* tetragonal HfGeO$_4$ (hafnium germanate) [P$\bar{4}$2$_1$m]: WC (remark: doubtful: it includes the strain energy of another functional's geometry) formation energy -2.56 eV/atom
* trigonal C1 Ge11 [P3m1]: SevenNet-0 (machine-learned potential) formation energy 0.22 eV/atom
* orthorhombic Co1 Pt2 Si6 [Immm]: SCAN (remark: doubtful: it includes the strain energy of another functional's geometry) formation energy -0.55 eV/atom
* monoclinic N2 P2 Si3 [Pm]: MACE-MPA-0 (machine-learned potential) formation energy -0.33 eV/atom
* ScAl6C2Te2 [Pm]: r2SCAN (remark: doubtful: it includes the strain energy of another functional's geometry) formation energy -0.04 eV/atom
* orthorhombic Ge3 Si5 [Cmm2]: LDA (remark: doubtful: it includes the strain energy of another functional's geometry) formation energy 0.01 eV/atom
* trigonal Mo1 S3 Se1 W1 [P3m1]: LDA formation energy -0.97 eV/atom
* rhombohedral Co1 Ge2 Pd1 Si2 [R$\bar{3}$m]: SevenNet-l3i5 (machine-learned potential) formation energy -0.28 eV/atom
* cubic Hf1 O6 Pb2 Zr1 [Fm$\bar{3}$m]: PBEsol formation energy -2.55 eV/atom
* trigonal Al1 Ga2 N3 [P3m1]: LDA formation energy -1.08 eV/atom
* orthorhombic Ga1 N3 Sc2 [Immm]: MACE-MPA-0 (machine-learned potential) formation energy -1.28 eV/atom
* trigonal Al4 As1 In2 P1 Sb4 [P3m1]: PBE formation energy -0.18 eV/atom
* YSc2CrO6 [Cmc21]: PBE+U formation energy -3.48 eV/atom
* BaYO3 [Imma]: AM05 formation energy -2.84 eV/atom
* TbGdOs2Sn4 [Immm]: PBE+U formation energy -0.26 eV/atom
* tetragonal Ge1 Nb1 O8 Si1 Y1 [I$\bar{4}$m2]: PBEsol formation energy -2.73 eV/atom
* CaAuNiP2 [I-4m2]: BLYP formation energy -0.47 eV/atom
* tetragonal Bi1 O1 S2 Sc1 [P4/nmm]: PBE+D3(BJ)-ATM formation energy -1.67 eV/atom
* Ti2NbCo8Cu [Pmm2]: MACE-MPA-0 (machine-learned potential) formation energy -0.17 eV/atom
* trigonal Cd1 Pb1 Se1 Te1 [P3m1]: PBEsol formation energy -0.32 eV/atom
* rhombohedral Cs1 H2 Rb1 [R$\bar{3}$m]: PBEsol formation energy -0.19 eV/atom
* orthorhombic Ge1 Hf2 O8 Sn1 [Cmm2]: SevenNet-0+D3(BJ) (machine-learned potential) formation energy -2.65 eV/atom
* Cd3PbS4 [Pm-3m]: MS2 (remark: doubtful: it includes the strain energy of another functional's geometry) formation energy -0.48 eV/atom
* cubic Ca1 Fe1 O6 Pb1 Sr1 [F$\bar{4}$3m]: PBE formation energy -1.71 eV/atom
* monoclinic Hf2 N6 Ti3 V1 [Cm]: PBE (remark: doubtful: it includes the strain energy of another functional's geometry) formation energy -1.60 eV/atom
* orthorhombic B1 In1 P1 Sb1 [Pmm2]: PBE formation energy 0.18 eV/atom
* trigonal C4 Ge1 Sn1 V4 [P3m1]: MACE-MPA-0 (machine-learned potential) formation energy 0.14 eV/atom
* orthorhombic Co1 Hf1 Si2 [Pmma]: SevenNet-l3i5 (machine-learned potential) formation energy -0.46 eV/atom
* KBiTi2O6 [P4/mmm]: optB88-vdW (remark: doubtful: it includes the strain energy of another functional's geometry) formation energy -2.71 eV/atom
* monoclinic Cu1 Ga1 O6 Zn4 [P2/m]: SevenNet-l3i5 (machine-learned potential) formation energy -1.18 eV/atom
* rhombohedral Ag3 Br2 Cl2 Cu1 [R$\bar{3}$m]: PBE formation energy -0.35 eV/atom
* orthorhombic Hg4 S2 Se1 Te1 [Fmm2]: PBE (remark: doubtful: it includes the strain energy of another functional's geometry) formation energy 0.16 eV/atom